TaScN2O [Fmm2] by TASK (remark: doubtful) -> hole mass (harmonic mean over directions) 1.185 m_e
HgMgLiSb [F-43m] by SCAN+rVV10 (remark: doubtful: the gap is so narrow that the bands may be inverted) -> hole mass (harmonic mean over directions) 0.071 m_e
B2CTe [I-42d] by LMBJ -> hole mass (harmonic mean over directions) 0.454 m_e
Zn3AgKO4 [Cm] by DFT (PBEsol) (remark: doubtful) -> hole mass (harmonic mean over directions) 0.548 m_e
CuLi4NBr2 [Immm] by DFT (PBEsol) (remark: doubtful) -> hole mass (harmonic mean over directions) 1.099 m_e
GaAl2YN4 [Pmm2] by DFT (PBEsol) -> hole mass (harmonic mean over directions) 1.593 m_e, shear modulus (Hill average) 61.53 GPa, Young's modulus (Hill average) 164.1 GPa, Poisson's ratio (Hill average) 0.334, longitudinal speed of sound in a polycrystal 7.367 km/s
NbTaBa3O8 [R3m] by r²SCAN+D3(BJ)-ATM (remark: doubtful) -> hole mass (harmonic mean over directions) 2.274 m_e
InYN2 [I-42d] by mTASK (remark: doubtful) -> hole mass (harmonic mean over directions) 2.117 m_e